crystal & symmetry & system & theory & remark & result & lab value \\
\hline
AgFeSe$_{2}$O$_{8}$ & C2/m & T/K = 300 & r²SCAN+U & - & lattice thermal diffusivity 0.58 mm²/s; heat capacity weighted anharmonic linewidth percent of frequency 4.5 & - \\
TiCa$_{4}$N$_{4}$ & P-1 & interstitial Ca, at the chemical potential limit most favorable to the defect & r²SCAN with HSE06 band edges & - & formation energy with Fermi level at valence band top (charge +2) -0.75 eV & - \\
tetradymite-type Sb$_{2}$Te$_{2}$Se & R-3m & p-type transport & r²SCAN + spin-orbit coupling & The undoped crystal's own electrons and holes change the coefficient by 10 μV/K or more up to 10¹⁸ per cm³ at 300 K, up to 10¹⁹ at 600 K and up to 10²⁰ at 900 K, and the second set's often at heavier doping and lower temperature too. Those values hang on the gap, and on giving electrons and holes the same relaxation time. r2SCAN usually makes a gap too narrow. HSE06 gives these bands a gap of 0.03 eV & Seebeck coefficient at 900 K (doping 1e+18 per cm³) 30 μV/K & - \\
Au$_{3}$Ag$_{3}$Mg$_{10}$ & P-62m & gold-197 Mössbauer spectra & r²SCAN & - & quadrupole splitting (Au) -0.64 mm/s; field gradient Vzz (Au) -6.01 ×10²¹ V/m²; field gradient's asymmetry (Au) 0.22 & - \\
TiZrO$_{4}$ & P2/c & Ti-on-Zr antisite defect, at the chemical potential limit most favorable to the defect & r²SCAN with HSE06 band edges & - & formation energy with Fermi level at valence band top (charge 0) 0.97 eV & - \\
rocksaline MoMgN$_{2}$ & - & Re at the Mo position, at the chemical potential limit most favorable to the defect & r²SCAN with HSE06 band edges & - & formation energy with Fermi level at valence band top (charge +1) -0.07 eV; formation energy with Fermi level at valence band top (charge 0) 1.12 eV & - \\
ZrMgO$_{3}$ & R3c & - & r²SCAN & - & electron polaron mass 7.7 m_e & - \\
GaHgCl & P-1 & - & r²SCAN+rVV10 & - & energy of formation -0.51 eV per atom & - \\
Sb$_{0.2}$Te$_{0.66}$Se$_{0.14}$ glass & - & - & r²SCAN with HSE06's shift & - & calculated Tauc gap 0.704 eV & - \\
SrAgIrF6 & P-31c & - & r²SCAN & - & field gradient Vzz (Ir) -6.85 ×10²¹ V/m²; field gradient's asymmetry (Ir) 0.00; quadrupole coupling size (Ir) 135 MHz; highest NQR line (Ir) 67.5 MHz & - \\
In$_{2}$Eu$_{3}$P$_{4}$ & Pnnm & - & r²SCAN+U & - & Curie Weiss temperature 25 K & - \\
Pd$_{2}$As & Cmc2$_{1}$ & - & HSE06 + spin-orbit coupling & - & undoped Seebeck coefficient (300 K) -5 μV/K & - \\
CsYFeS3 & P21/m & - & r²SCAN+rVV10 shifted to the HSE06 gap & - & calculated onset above band gap 0.01 eV; efficiency of an ideal solar cell 0.5 μm thick by direct absorption 11.8 % & - \\
α-NaFeO2-type SrHfN2 & R-3m & Sr vacancy, in the growth that favours it most & r²SCAN with HSE06 band edges & further charges may be stable & formation energy with Fermi level at valence band top (charge +4) 1.75 eV; formation energy with Fermi level at valence band top (charge +2) 2.23 eV & - \\
PtIrCa$_{2}$N & P4/mmm & - & r²SCAN & - & quadrupole coupling size (Ir) 1152 MHz; highest NQR line (Ir) 576 MHz & - \\
GaCuPt$_{2}$La & I-4m2 & - & r²SCAN & - & field gradient Vzz (Pt) -19.9 ×10²¹ V/m²; field gradient's asymmetry (Pt) 0.32 & - \\
Ir$_{2}$Sr$_{3}$Ge$_{3}$ & Cmcm & - & r²SCAN & - & field gradient Vzz (Ir) 15.1 ×10²¹ V/m²; field gradient's asymmetry (Ir) 0.06; quadrupole coupling size (Ir) 299 MHz; highest NQR line (Ir) 149 MHz & - \\
HfAuTlTe$_{3}$ & P2$_{1}$/m & - & r²SCAN+rVV10 & - & field gradient's asymmetry (Hf) 0.14 & - \\
Fe$_{5}$Si & Cmmm & - & r²SCAN + spin-orbit coupling & - & magnetic anisotropy constant 0.86 MJ/m³; magnetic anisotropy energy 0.074 meV per magnetic atom; magnetic anisotropy field 1.0 T; magnetic hardness parameter 0.49; bound on the energy product 876 kJ/m³ & - \\
Ir$_{2}$MoTi$_{3}$ & P4/mmm & - & r²SCAN & - & field gradient Vzz (Ir) -19.5 ×10²¹ V/m²; field gradient's asymmetry (Ir) 0.00 & - \\
Au$_{2}$Ag$_{2}$Ca$_{3}$ & Cmmm & - & r²SCAN & - & field gradient Vzz (Au) 25.9 ×10²¹ V/m²; field gradient's asymmetry (Au) 0.77; quadrupole coupling size (Au) 342 MHz; highest NQR line (Au) 187 MHz & - \\
IrNb$_{2}$Ti & P4$_{2}$/mmc & iridium-193 Mössbauer spectra & r²SCAN & - & quadrupole splitting (Ir) -1.05 mm/s; field gradient Vzz (Ir) -6.68 ×10²¹ V/m²; field gradient's asymmetry (Ir) 0.39 & - \\
F-43m InSb(100)/P-3m1 La$_{2}$O$_{3}$(0001) interface & - & - & r²SCAN+rVV10 with HSE06 band edges & this method missed its lab check & conduction offset (film less substrate) -2.40 eV & - \\
Ag$_{5}$Ca$_{3}$F$_{12}$ & P-62m & - & r²SCAN & - & Curie temperature 7.5 K; spin wave stiffness 66 meV Å²; exchange stiffness 0.09 pJ/m & - \\
Ca$_{2}$Si$_{5}$N$_{8}$ & Cc & - & r²SCAN & - & switching barrier upper bound 264 meV/atom; polar well depth upper bound 66.5 meV/atom; ideal switching field upper bound 306 MV/cm; non-polar reference's energy above the crystal 182 meV/atom & - \\
chalcopyrite AgInSe2 & I-42d & on the r2SCAN+rVV10 structure & r²SCAN+rVV10 with independent particles and G0W0's gap & - & electronic permittivity 7.36 & electronic permittivity 7.2 (298 K) \\
PuNpTe$_{6}$ & Amm2 & - & r²SCAN+rVV10 & - & states at Fermi level 0.28 per eV per atom; unenhanced Sommerfeld coefficient 5.36 mJ/(mol K²) & - \\
film of Pn-3m Cu$_{2}$O(110) on Fddd InOF(101) & - & - & r²SCAN+rVV10 & - & work of separation 1.04 J/m²; interface dipole -0.58 eV & - \\
Mg$_{23}$La$_{6}$Sb & Fm-3m & neutral La vacancy defect, La-rich growth conditions & r²SCAN & - & unrelaxed formation energy 2.85 eV & - \\
Ba$_{3}$BO$_{3}$P & P6$_{3}$/mmc & O-on-P antisite defect, at the chemical potential limit most favorable to the defect & r²SCAN with HSE06 band edges & - & formation energy with Fermi level at valence band top (charge +1) 0.36 eV & - \\
RhSr$_{2}$O$_{3}$ & Immm & - & r²SCAN + spin-orbit coupling & - & magnetic anisotropy constant 1.65 MJ/m³; magnetic anisotropy energy 0.92 meV per magnetic atom & - \\
ZnCo$_{5}$Mn$_{6}$ & Cmmm & - & r²SCAN + spin-orbit coupling & - & magnetic anisotropy constant 0.16 MJ/m³; magnetic anisotropy energy 0.013 meV per magnetic atom; magnetic anisotropy field 0.19 T; magnetic hardness parameter 0.21; bound on the energy product 292 kJ/m³ & - \\